Computed values

Task: estimate the HSE06 result for Ta on Hf's site in HfO2 (Pca21) (net spin 1 μB at charge -4 and 0 μB at charge -5) (remark: an unsure charge correction; such energies were too low in their lab check).
Answer: vertical optical ionization energy, electron to the conduction band, initial charge state -5 1.12 eV and vertical luminescence energy for valence-band hole capture, initial defect charge -5 4.97 eV